Calculated properties

* intermetallic CsKSnBi (021) surface [Pbcm, No. 57]: r²SCAN+rVV10 work function φ 1.95 eV
* intermetallic Li$_{2}$Sc$_{3}$Pt$_{3}$ [P6$_{3}$/mcm, No. 193]: r2SCAN E$_{form}$ -0.97 eV atom⁻¹
* Bi2Ga4O9 [Pbam]: NEVPT2 vertical excitation energy to the ⁴T2 state of Cr(III) 2.226 eV, energy of the ⁴T1(F) ligand-field band of trivalent chromium 3.25 eV
* NdBiAl2O6 [R3]: HSE06 (remark: 4f levels left out) theoretical minimum direct band gap 4.58 eV, theoretical E$_{g}$ (with SOC) 4.06 eV
* Ba₂Zr₃RuF₂₀ [P1, no. 1]: r2SCAN density ρ 4.30 g/cm3, E$_{hull}$ (compound itself excluded from the hull) 51 meV/atom, cohesive energy per atom 5.42 eV atom⁻¹
* Mg$_{15}$Hf$_{48}$CrN$_{16}$ (magnesium hafnium chromium nitride) [Fmm2, No. 42]: r2SCAN (remark: the magnetic order is undecided) maximum magnetic moment on an individual atom 3.26 μB, saturation magnetization 0.00 T, abs((N_↑ − N_↓)/(N_↑ + N_↓)) at E$_{F}$ 0.00 %, energy gain of the FM state over the most stable alternative spin configuration -2 meV per magnetic atom
* 1T-CrSe$_{2}$ (0001) surface: r2SCAN work function φ 6.09 eV
* AgV$_{2}$O$_{6}$ (silver vanadium oxide) [P$\bar{1}$, No. 2], (01$\bar{1}$) facet: r2SCAN work function φ 7.48 eV